DFT results

Formula; Symmetry; System; Theory; Result; experiment
silver chromium diselenide (AgCrSe2); R3m, no. 160; -; DFT-r2SCAN; energy of the cheapest swap of two unlike atoms 2.03 eV; -
Li4Hf3S8; R-3m, no. 166; -; r2SCAN+rVV10; "density-of-states mass of the electrons 1.30 mₑ; density-of-states mass of the holes 2.40 mₑ; electrons' least distance to the next band, among the states near their edge 0.00 eV; electron mass in the lightest direction 0.49 mₑ; electron mass in the heaviest direction 1.01 mₑ; distance from the electrons' edge to the other spin's 0.00 eV"; -
Ag(C4H6N2S)(NO3); P-1, no. 2; -; derived from HSE06, and from the study of self-trapping (r2SCAN+rVV10, with the carrier's self-interaction removed), with any spin-orbit correction; theoretical band gap, with any spin-orbit shift, less the depth of the self-trapped hole's level 2.39 eV; -
Nb5Mo; C2/m; (010) surface; DFT-r2SCAN; adsorption energy of whole N2 in r2SCAN -3.04 eV; -
Mg3SeS2; P-3m1; -; r2SCAN+rVV10; volume 18.4 Å³/atom; -
Cu2CdGeTe4; I-42m, no. 121; -; r2SCAN+rVV10; "density 6.06 g/cm³; energy above competing phases 13 meV/atom; cohesive energy 3.16 eV/atom"; density = 6.05 g/cm³ (tetragonal)
thallium gallium selenide (TlGaSe2); I4/mcm, no. 140; -; r2SCAN+rVV10; net moment 0.00 μB/atom; -
Fe3Rh; P63/mmc; -; DFT-r2SCAN; energy of formation 0.01 eV/atom; -